## MoReSi4 [P4/mmm]
r2SCAN results
volume: 13 Å3/atom

## ZnNi(CN)4 [P4/nmm]
r2SCAN results
volume: 17 Å3/atom